Calculated properties

Ni8FeCo in Cmmm / GGA-PBEsol / magnetic moment per atom: 0.91 μB per atom